DFT results

## Σ5 (210) twin boundary in B20 CoSi
DFT (r2SCAN) results
remark: r2SCAN probably overstates its magnetism
radius of the largest empty sphere, measured to the nearest atom center: 1.87 Å

## 81° asymmetrical (5̄ 3̄ 2̄)/(1 3̄ 6) grain boundary of RhSi (MnP structure)
DFT (r2SCAN) results
largest void radius, taken to atomic centers with no atomic radius subtracted: 2.39 Å